Computed values

At the HSE06 hybrid DFT level, an Al-for-Sn substitution (Al_Sn) in rutile SnO₂ (space group P4₂/mnm) shows a nearest-neighbour distance d_NN of Al (neighbour: O), charge +3 of 1.74 Å and a distance of the Al atom from the lattice site, charge +3 of 1.27 Å.
According to r2SCAN meta-GGA, cubic ZnS (F-43m) doped with Cl on 3.12% of the S sites (8.0×10²⁰ cm⁻³) (periodic dopants in the neutral charge state, lattice vectors of the r2SCAN-relaxed undoped host, spin-orbit effects omitted) (remark: not checked against measurements) has a ΔE_VBM (doped minus undoped, host cores aligned) of -0.061 eV, a retained spectral weight at the valence band maximum (VBM) of 97 %, an atom-projected weight of Cl at the valence band edge E_V of 0.7 %, a change in CBM energy due to doping, with the host atom cores as reference of -0.091 eV, a Bloch spectral weight of the CB edge of 99 % and a CBM weight on Cl of 1.6 %.
According to r2SCAN+rVV10, a surface Ti atom (bonded to 8 Si, and to Si of the adsorbate; level with the adsorbate-free surface's top heavy atom; one of 2 alike) beside reacted SiCl2 (split into Si (on Si and Ti) and 2 × Cl (on Ti)) on bare C54-phase TiSi₂(001) (adsorption density 0.64 nm⁻²) (remark: the thin slab distorts; the surface is metastable, as it has a lower form; other products may be lower) has a shortest Ti–Si bond length of 2.54 Å, a maximum bond distance r_max(Ti–Si) of 2.93 Å and a surface–adsorbate Ti–Si bond length of 2.87 Å.
At the ωB97M-V//r2SCAN+rVV10 level, the reaction Ga* + 3 F* + 2 Zn(C2H5)2(g) → Ga vacancy + GaF(C2H5)2(g) + 2 ZnF(C2H5)(g) at a top Ga atom (originally bonded to 5 F) on amorphous GaF3 (1.39 nm² cell) (remark: r2SCAN+rVV10 missed its lab check on which materials etch; one site of one small amorphous model) shows an energy change of the overall reaction per etched atom of 2.09 eV.
According to CCSD(T)//ωB97X-D3(BJ), the gas-phase ion-pair formation e⁻ + S(OiPr)2 → S(OiPr)⁻ + OiPr⁺ (rearranged) + e⁻ (remark: not checked against measurements) has a 0 K thermochemical limit for the reaction of 6.83 eV.
According to PW6B95-D3(BJ)//ωB97X-D3(BJ), the gas-phase ligand exchange Ir(EtCp)(CO)2 + AlCl3 → IrCl(CO)2 + Al(EtCp)Cl2 (remark: not checked against measurements) has a relative enthalpy ΔH of the singlet TS in step 2 of 2 at 298 K (separated reactants as zero) of 19.9 kJ mol⁻¹.
At the r2SCAN ΔSCF on r2SCAN+rVV10 geometries level, a C atom (in C2H5Zn; bonded to 2 H, C and Zn) of the adsorbed product of the step ZnEt2 → ZnEt* + Et* on bare InAs(110) (coverage 0.64 per nm²) (remark: its lab check passed, but had no case like this; the product may have lower forms) shows an E_B(C 1s) (adsorbate-free surface E_vac = 0, calibrated to one experimental line) of 288.59 eV.
At the HSE06 on r2SCAN geometries level, F-43m AlP containing 7.6×10²⁰ cm⁻³ of C_P defects (3.12% of P sites) (periodic dopants in the neutral charge state, lattice vectors of the r2SCAN-relaxed undoped host, spin-orbit effects omitted) (remark: not checked against measurements) shows an energy shift on doping of the lowest component of the split conduction band minimum of 0.031 eV, a spectral weight of the lowest level of the split conduction band edge of 66 %, an energy of the second-lowest split conduction-band-edge level in the doped crystal relative to the undoped edge of 0.131 eV and a spectral weight carried by the second-lowest level arising from the conduction-band-edge splitting of 33 %.
According to HSE06 on r2SCAN geometries, an O atom (bonded to 4 Zn; 2.88 Å from the defect) at interstitial H (charge -1; as a hydroxyl; nearest metals Zn at 2.4 Å, Zn at 2.5 Å, Zn at 2.6 Å, Zn at 2.7 Å and In at 2.8 Å) in amorphous oxide with a metal composition of In:Ga:Zn = 1:1:2 (remark: such values missed their lab check; a learned potential made the glass; it may ionize in a larger cell; metals trap two of the electrons, and in HSE06 such forms are almost never as stable as charge +1) has a ¹⁷O C_Q of 1.30 MHz.
At the optB88-vdW//rev-vdW-DF2 level, SiH₂Cl₂* → SiH₂Cl* + Cl* on Si-terminated Mo₃Si(110) with 8.9 Cl nm⁻² preadsorbed (A = 1.35 nm²) (remark: the same calculation in rev-vdW-DF2 missed its lab check on clean surfaces' barriers; the layer rearranges into a higher form than its reference, and a lower one may exist; DFT didn't follow the whole path) shows a reverse activation barrier from the separately adsorbed products of 1.02 eV and a transition-state energy relative to the gas-phase reactant of 2.78 eV.
At the RPBE level, Mn ad-cluster of 5 atoms on Cu(100) (adsorption only, no surface reaction) (remark: the same calculation in r2SCAN+rVV10 missed its lab check) shows an energy of the heaped or upright form relative to the flat-lying form of 0.52 eV.
At the harmonic transition-state theory on RPBE//rev-vdW-DF2 level, the reaction AlH(CH₃)₂* → AlH(CH₃)* + CH₃* on Al-terminated RuAl(100) whose surface already holds 6.5 CH₃ per nm² (A = 1.07 nm²) (remark: the layer rearranges into a higher form than its reference, and a lower one may exist; the reactant is unbound in this method, so this means little) shows a log10 of the forward rate coefficient in s⁻¹ at 200 °C of 2.6, a log10 of the forward rate coefficient in s⁻¹ at 300 °C of 4.5 and a log10 of the forward rate coefficient in s⁻¹ at 400 °C of 5.8.
According to HSE06 hybrid DFT, aluminum on the silicon site near the interface of SiO₂ on polar-face Al₀.₂₅Ga₀.₇₅N (5.9 Å deep in a-SiO₂ beyond interface no. 1 (metal-polar Al₀.₂₅Ga₀.₇₅N(0001)), site bound to 4 O) (remark: one site in one model; involves a charge at which the stack's own anions bond to each other; this method missed its lab check) has a Fermi level position above the Al₀.₂₅Ga₀.₇₅N VBM where the stable charge state changes between +1 and 0 of 0.11 eV, a (+1/0) charge transition level below the CBM of Al₀.₂₅Ga₀.₇₅N of 3.61 eV, an E_t − E_v (+1/0), a-SiO₂ of 1.13 eV and a trap depth below the conduction band of amorphous SiO₂, +1/0 transition of 6.34 eV.
According to LAK ΔSCF on r2SCAN geometries, an O atom (neighbours Ga at 1.89 Å (which has 4 O), Zn at 2.00 Å (4 O), Zn at 2.03 Å (4 O), Zn at 2.11 Å (5 O)) in amorphous Ga-Zn oxide (Ga:Zn = 1:5) (defect-free, quenched sample 3) (remark: not checked against measurements; a learned potential made the glass) has an O 1s core-level shift (CLS) from the mean O binding energy in the pristine film of 0.60 eV.
At the DFT (PBEsol) level, the band of the scissor of NH2 bonded to Hf and Si (mixed with the scissor of NH2 bonded to Hf; scissor of NH2 bonded to Si; 2 modes per cell) at the reacting site before the step N-H* + N-Hf(NH2)3* → (N)2Hf(NH2)2* + NH3 (earlier: HfCl4 binds at N-H and loses Cl as HCl, then NH3 replaces the grafted group's Cl with NH2, releasing HCl (three times)) on β-Si₃N₄(0001) with surface densities of 6.0 nm⁻² for NH₂ and 6.0 nm⁻² for NH (simulation cell of 1.5 nm²) (remark: not checked against measurements; rough, from few k-points) shows an infrared band strength per cell, summed over the two in-plane axes of 17 km/mol.
According to rev-vdW-DF2, an ordered monolayer of the sulfonic acid C18H38O3S (R-SO3H → RSO3* + H*, R = octadecyl, H* on a surface anion) on bare hexagonal La₂O₃(0001) (areal density 3.74 nm⁻², 2-molecule supercell) (remark: this kind of calculation missed its lab check; such tilts were far too large; includes a rearrangement of the surface) has an average angle between the molecular tails and the surface normal of 47.5 deg.
According to RPBE//r2SCAN+rVV10, the reaction O-Ti(NMe2)3* → O-Ti(NMe2)(NMeCH2)* + HNMe2 (hydrogen transfer between ligands; following O-H* + Ti(NMe2)4 → O-Ti(NMe2)3* + HNMe2; the grafted Ti is bonded to one O of the surface) on hydroxylated (001) surface of anatase TiO₂, bearing 4.7 terminal OH groups per square nanometre (surface supercell of 1.28 nm²) (remark: not checked against measurements; the starting surface has a lower form) has a forward activation energy of 1.62 eV and a reverse activation barrier measured from the adsorbed final state of 0.66 eV.
At the r2SCAN+rVV10 on rev-vdW-DF2 geometries level, an ordered monolayer of C6H6O (R-OH → RO* + H*, R = phenyl, H* on a surface anion) on pristine α-Al₂O₃(1-102) (remark: not checked against measurements; a small difference, which magnifies errors) shows a grafting energy per additional molecule between grafting densities of 2.74 and 4.11 nm⁻² (negative = favourable) of -2.1 eV.
At the r2SCAN meta-GGA level, an In atom (bonded to 5 O; 2.22 Å from the defect) at an O vacancy holding one H (charge +1; as H on metal; the missing O was bonded to 2 In and 2 Zn; nearest metals Zn at 1.9 Å, Zn at 2.0 Å, In at 2.2 Å, In at 2.4 Å and Ga at 3.3 Å) in amorphous oxide with a metal composition of In:Ga:Zn = 5:1:3 (remark: such values missed their lab check, which had only other elements; a learned potential made the glass) shows a ¹¹⁵In C_Q of -207 MHz and an asymmetry parameter η of the electric field gradient tensor of 0.68.
At the HSE06-D3(BJ)//r2SCAN+rVV10 level, the reaction N-H* + Ti(NMe2)4 → N-Ti(NMe2)3* + HNMe2 (first ligand exchange) on GaN(10-10) with NH₂ and H coadsorbed on all surface Ga and N sites, respectively (one per site) (simulation cell of area 0.99 nm²) (remark: r2SCAN+rVV10 missed its lab check on barriers; includes a rearrangement after desorption) shows a maximum rise in energy from any state to a later one on the full reaction and desorption profile of 0.79 eV.
At the r2SCAN meta-GGA level, an O atom (of a hydroxyl; neighbours Zn at 2.04 Å (which has 4 O), In at 2.16 Å (6 O), Zn at 2.20 Å (5 O); H at 0.974 Å; 0.97 Å from the defect) at interstitial H (charge +1; as a hydroxyl; nearest metals Zn at 2.4 Å, Zn at 2.5 Å, Zn at 2.5 Å, In at 2.6 Å and Zn at 2.6 Å) in amorphous In-Zn mixed oxide with a molar In-to-Zn ratio of 1:2 (remark: not checked against measurements; a learned potential made the glass; without the cell's charged background, about 0.2 eV higher per unit of positive charge; with the core hole its sign may differ) shows an initial-state ΔBE(O 1s) vs. the O mean in the defect-free film of 1.36 eV and an O 1s binding energy shift in the initial-state approximation, relative to the same atom without the defect of 1.67 eV.
At the r2SCAN+rVV10//rev-vdW-DF2 level, *CH₃CH₂I → *CH₃CHI + *H on CH₂CHCH₂*-precovered Rh(111), 3.0 CH₂CHCH₂* nm⁻² (A = 1.01 nm²) (remark: not checked against measurements; the layer rearranges into a higher form than its reference, and a lower one may exist; an adsorbed state may be short-lived; the slab's lower magnetic state isn't used) shows a reaction energy at infinite separation of the adsorbed species of 0.08 eV.
At the HSE06 ΔSCF on r2SCAN+rVV10 geometries level, a Cl atom (bonded to 2 Hf of the surface) of reacted TaCl5 (split into Cl4Ta (on Hf and O) and Cl (on Hf)) on bare (001) surface of monoclinic HfO₂ (adsorption density 0.95 nm⁻²) (remark: not checked against measurements; the surface is metastable, as it has a lower form; other products may be lower) shows a Cl 2p3/2 CLS relative to gas-phase TaCl₅ (Cl bonded to Ta, averaged over 5 atoms) of -1.64 eV.
At the r2SCAN meta-GGA level, a Ga atom (neighbours O at 1.83, 1.86 and 1.88 Å; H at 1.56 Å; nearest metal Ga at 3.19 Å; 1.56 Å from the defect) at an O vacancy holding one H (charge +1; as H on metal; the missing O was bonded to 3 Ga; nearest metals Ga at 1.7 Å, Ga at 2.3 Å, Ga at 2.5 Å, Ga at 2.9 Å and Ga at 3.3 Å) in amorphous Ga-Zn mixed oxide with a molar Ga-to-Zn ratio of 5:1 (remark: not checked against measurements; a learned potential made the glass; without the cell's charged background, about 0.2 eV higher per unit of positive charge; with the core hole its sign may differ) shows an initial-state ΔBE(Ga 1s) vs. the Ga mean in the defect-free film of -0.53 eV and a Ga 1s binding energy shift in the initial-state approximation, relative to the same atom without the defect of 0.06 eV.